Calculated properties

| crystal | space group | system | method | DOS near EF (about ±0.4 eV) [states/eV per atom] |
|---|---|---|---|---|
| Si7C5Ge2 | Imm2, No. 44 | substitutional Sb impurity at the Ge site, sublattice concentration 1/4 | SCAN+rVV10 | 0.097 |